Calculated properties

We ran LDA (VWN) on NbMoGe<sub>4</sub> (C2/m) and found that its electronic density of states near the Fermi level (within about 0.2 eV) is 0.323 states/eV per atom.